Formula  Space group  Method  Result
LiSr2PtO6  P21/c  DFT-r2SCAN  main component V_zz of the EFG tensor at Li 0.02 ×10²¹ V/m²; main component V_zz of the EFG tensor at Sr -2.84 ×10²¹ V/m²; electric field gradient asymmetry η at the strontium nucleus 0.78; magnitude of e²qQ/h at the Sr site 21.0 MHz; highest nuclear quadrupole resonance frequency of strontium 3.32 MHz
Bi₃Te₂Se₂  C2/m  r2SCAN+rVV10  main component V_zz of the EFG tensor at Te -14.9 ×10²¹ V/m²; electric field gradient asymmetry η at the tellurium nucleus 0.60; main component V_zz of the EFG tensor at Se 7.75 ×10²¹ V/m²; electric field gradient asymmetry η at the selenium nucleus 0.05
La₂Rh₂Ga  Cmce  DFT-r2SCAN  main component V_zz of the EFG tensor at Ga 8.69 ×10²¹ V/m²; electric field gradient asymmetry η at the gallium nucleus 0.72; magnitude of e²qQ/h at the Ga site 35.9 MHz; highest nuclear quadrupole resonance frequency of gallium 19.5 MHz
Hf₂Zn₂Ga  C2/m  DFT-r2SCAN  main component V_zz of the EFG tensor at Ga 4.91 ×10²¹ V/m²; electric field gradient asymmetry η at the gallium nucleus 0.41; magnitude of e²qQ/h at the Ga site 20.3 MHz; highest nuclear quadrupole resonance frequency of gallium 10.4 MHz
C20H22B2N2O14  P-1  r2SCAN+rVV10  main component V_zz of the EFG tensor at B 2.98 ×10²¹ V/m²; electric field gradient asymmetry η at the boron nucleus 0.24; magnitude of e²qQ/h at the B site 2.92 MHz; highest nuclear quadrupole resonance frequency of boron 1.48 MHz; main component V_zz of the EFG tensor at N -2.23 ×10²¹ V/m²; electric field gradient asymmetry η at the nitrogen nucleus 0.81
MgHf₂TiN₄  Imma  DFT-r2SCAN  main component V_zz of the EFG tensor at Mg -0.08 ×10²¹ V/m²; electric field gradient asymmetry η at the magnesium nucleus 0.38; magnitude of e²qQ/h at the Mg site 0.393 MHz; highest nuclear quadrupole resonance frequency of magnesium 0.115 MHz; main component V_zz of the EFG tensor at Ti 0.81 ×10²¹ V/m²; electric field gradient asymmetry η at the titanium nucleus 0.12
CaGe2As2  P42mc  DFT-r2SCAN  main component V_zz of the EFG tensor at As -17.6 ×10²¹ V/m²; electric field gradient asymmetry η at the arsenic nucleus 0.40; magnitude of e²qQ/h at the As site 133 MHz; highest nuclear quadrupole resonance frequency of arsenic 68.0 MHz
CdO  P4₂/mnm  DFT-r2SCAN  main component V_zz of the EFG tensor at Cd 8.80 ×10²¹ V/m²; electric field gradient asymmetry η at the cadmium nucleus 0.12; main component V_zz of the EFG tensor at O 1.63 ×10²¹ V/m²; electric field gradient asymmetry η at the oxygen nucleus 0.79; magnitude of e²qQ/h at the O site 1.01 MHz; highest nuclear quadrupole resonance frequency of oxygen 0.277 MHz
NiIr3  P4/mmm  DFT-r2SCAN  main component V_zz of the EFG tensor at Ni 2.91 ×10²¹ V/m²; electric field gradient asymmetry η at the nickel nucleus 0.00; magnitude of e²qQ/h at the Ni site 11.4 MHz; highest nuclear quadrupole resonance frequency of nickel 5.69 MHz
ZrCl₄  P2/c  r2SCAN+rVV10  main component V_zz of the EFG tensor at Zr -3.55 ×10²¹ V/m²; electric field gradient asymmetry η at the zirconium nucleus 0.31; magnitude of e²qQ/h at the Zr site 15.1 MHz; highest nuclear quadrupole resonance frequency of zirconium 4.45 MHz
RhPdSn  Pnma  DFT-r2SCAN  main component V_zz of the EFG tensor at Sn 10.8 ×10²¹ V/m²; electric field gradient asymmetry η at the tin nucleus 0.25
C₁₈H₁₀Cl₂N₂  P2₁/c  r2SCAN+rVV10  main component V_zz of the EFG tensor at N -8.09 ×10²¹ V/m²; electric field gradient asymmetry η at the nitrogen nucleus 0.13; magnitude of e²qQ/h at the N site 4.00 MHz; highest nuclear quadrupole resonance frequency of nitrogen 3.13 MHz; main component V_zz of the EFG tensor at Cl 35.3 ×10²¹ V/m²; electric field gradient asymmetry η at the chlorine nucleus 0.11